{"compound": "methylated amorphous SiO2 (a model of SiOCH), with 2.8 Si-CH3 and 1.4 OH per nm²", "system": "reaction O-H* + GeH4 → O-GeH3* + H2, 1.45 nm² cell, gas at 10 Pa", "method": "transition-state theory on HSE06-D3(BJ)//r2SCAN+rVV10", "remark": "r2SCAN+rVV10 missed its lab check on sticking probabilities; one patch of a glass that a learned potential made; the slab may have a lower form", "base-10 logarithm of the per-site net rate in s⁻¹ at 150 °C, assuming no competing reactions": -18.5, "base-10 logarithm of the per-site net rate in s⁻¹ at 250 °C, assuming no competing reactions": -14.6, "base-10 logarithm of the per-site net rate in s⁻¹ at 350 °C, assuming no competing reactions": -12.0, "base-10 logarithm of the per-site net rate in s⁻¹ at 450 °C, assuming no competing reactions": -10.1}
{"compound": "reaction of SiHCl3 with N2H4 to form SiCl3NHNH2 and H2 in the gas phase", "method": "ωB97M-V//ωB97X-D3(BJ)", "ΔH_rxn at 298 K [kJ/mol]": -65.5, "reaction free energy ΔG at 100 °C and 1 bar [kJ/mol]": -52.3, "reaction free energy ΔG at 200 °C and 1 bar [kJ/mol]": -48.9, "reaction free energy ΔG at 300 °C and 1 bar [kJ/mol]": -45.9, "reaction free energy ΔG at 400 °C and 1 bar [kJ/mol]": -43.2}
{"compound": "parallel bilayer of SnSe2 on HfSe2 in AbC CaB stacking", "system": "sites lettered from the bottom, anions in capitals, strained to a common lattice", "method": "HSE06-D3(BJ) on r2SCAN+rVV10 geometries", "remark": "not checked against measurements", "electrostatic potential jump from the vacuum below to the vacuum above [mV]": 52.9}
{"compound": "1T-ZrS2 monolayer, free-standing, with adjacent upper-face and lower-face S vacancies at minimum separation and one Ag atom", "method": "r2SCAN+rVV10", "remark": "not checked against measurements; the empty opening is metastable", "E_b for penetration through the sheet, from the landing site [eV]": 1.36}
{"compound": "zinc-blende Si0.5Ge0.5", "space_group": "F-43m", "system": "vacant Si site neighboring H in an interstitial position (Va_{Si}–H_{i}), an ordered alloy, charge +1, C3v symmetry", "method": "r2SCAN meta-GGA", "remark": "the cell may be too small", "defect bond length d_H-Ge from a single-k-point calculation in the 64-site supercell [Å]": 1.537, "net μ_spin [μ_B]": 0}
{"compound": "amorphous In-Ga-Zn oxide (In:Ga:Zn = 1:2:1)", "system": "O atom (bonded to 1 In and 2 Ga; 2.71 Å from the defect) at an O vacancy holding one H (charge +1; as H on metal; the missing O was bonded to 1 In, 2 Ga and 1 Zn; nearest metals Zn at 1.9 Å, In at 2.0 Å, Ga at 2.4 Å, Ga at 2.9 Å and Ga at 3.2 Å)", "method": "r2SCAN meta-GGA", "remark": "such values missed their lab check; a learned potential made the glass; includes a lasting rearrangement of the glass", "C_Q(¹⁷O) [MHz]": 5.61, "asymmetry parameter η of the electric field gradient tensor": 0.36}
{"compound": "gaseous B(OEt)2", "system": "name: diethoxoboron", "method": "binary-encounter-Bethe (BEB) theory on Hartree-Fock orbitals with an ωB97M-V threshold", "remark": "not checked against measurements", "Maxwellian electron-impact ionization rate coefficient at T_e = 2 eV [m³/s]": 3.6e-16, "Maxwellian electron-impact ionization rate coefficient at T_e = 3 eV [m³/s]": 2.4e-15, "Maxwellian electron-impact ionization rate coefficient at T_e = 5 eV [m³/s]": 1.6e-14, "Maxwellian electron-impact ionization rate coefficient at T_e = 10 eV [m³/s]": 9e-14}
{"compound": "clean Ru(0001) surface after addition of 4.0 H/nm²", "system": "recoil ejection of H from the surface, kick along the outward normal to the H atom, which has 3 H-Ru bonds to the surface and is outermost, 0.76 nm² cell at 0 K, one trajectory after a recoil of 3.101 eV", "method": "r2SCAN molecular dynamics", "maximum restoring force F_max on H [eV/Å]": 2.06, "vertical distance risen by H at the point of strongest force [Å]": 0.89, "emission angle with respect to the normal at the moment the hydrogen escapes the surface [°]": 2, "parallel kinetic energy E_∥ of H on clearing the surface [eV]": 0.00, "slab kinetic energy as the H atom clears the surface [eV]": 0.01, "maximum substrate atom displacement at the moment of H escape [Å]": 0.01}